Crystal	Symmetry	Functional	Result
hexagonal Ir6MnW	No. 187	DFT (r2SCAN)	calculated band gap including spin-orbit coupling 0.00 eV
Ti3VC3	Cmcm	DFT (r2SCAN)	ρλ along the worst axis 39.0 ×10⁻¹⁶ Ω m²
MgRuSn	Imma	DFT (r2SCAN)	reflectance at a wavelength of 450 nm 36 %; reflectance at a wavelength of 550 nm 42 %; reflectance at a wavelength of 633 nm 42 %; reflectance at a wavelength of 650 nm 43 %
rhombohedral Al2Fe3V3	No. 160	DFT (r2SCAN)	reflectance at a wavelength of 450 nm 64 %; reflectance at a wavelength of 550 nm 63 %; reflectance at a wavelength of 633 nm 62 %; reflectance at a wavelength of 650 nm 62 %
monoclinic Ba8In2P	No. 12	DFT (r2SCAN)	logarithmic volume derivative of the magnetic moment -0.21; bulk modulus 11.5 GPa
triclinic I10RuY6	No. 2	hybrid DFT (HSE06)	calculated energy band gap 0.68 eV
monoclinic Sc3SeTe2	No. 12	DFT (r2SCAN)	electric field gradient V_zz at Se -1.52 ×10²¹ V/m²; EFG asymmetry parameter η at the Se site 0.14
tetragonal CrRh5Zn4	No. 123	DFT (r2SCAN)	electron occupation of the 3d subshell per chromium atom 4.8; occupied Cr 3d band center relative to the Fermi level -2.29 eV; electron occupation of the 4d subshell per rhodium atom 8.6; occupied Rh 4d band center relative to the Fermi level -2.26 eV; electron occupation of the 3d subshell per zinc atom 10; occupied Zn 3d band center relative to the Fermi level -6.80 eV